With HSE06@PBE, we obtain for Cd₂ZnSSe₂(010) (space group Cm) (6.3 Å thick layer) an ionization potential of 6.41 eV. Calculations on ferroelectric orthorhombic ZrO₂(100) (7.9 Å thick layer) with GGA-PBEsol yield an ionization potential of 7.34 eV. Experiment gives In2O3 (Ia-3) an ionisation energy of 8.15 eV. With PBE+D3, we obtain for the (0001) surface of corundum-type In2O3 (space group R-3c) (7.3 Å film) an ionization potential of 6.80 eV. Calculations on Cd₃SSeTe(100) (space group Imm2) (8.9 Å thick layer) with GGA-PBE yield an ionization potential of 5.44 eV. Calculations on a (112̄0)-cut slab of Ga₂AsSb (parent-cubic {110} orientation, thickness of about 8 Å, with replacement of the outermost arsenic by nitrogen) with GGA-PBEsol yield an ionization potential of 4.64 eV. With GGA-PBEsol, we obtain for the (001) surface of PtPdSe4 (space group P21/c) (5.9 Å film) an ionization potential of 5.19 eV. With HSE, we obtain for In₃GaN₄(112̄0) (space group R3m) (8.6 Å thick layer) an ionization potential of 5.78 eV. With r²SCAN, we obtain for InAlN₂(110) (space group I4̄2d) (10.0 Å thick layer) an ionization potential of 5.51 eV.